formula; case; method; remark; zero-point correction to the reaction energy (from the separated reactants to the product) [eV]
Si(100)-(2×1) slab fully Cl-capped at the dimers, one Cl per dimer atom; "etch step Cl(g) → Cl (on its neighbour Si), with none of the surface's bonds parted (the first reaction of Cl• near the Si-Si back bond of (*O)(*Si)(*SiCl)SiCl; O inserted in one of its back bonds), lateral cell area of 1.18 nm²"; r2SCAN+rVV10; "a structure isn't fully relaxed; its electronic state is in doubt; without the halogen atom's spin-orbit coupling"; 0.01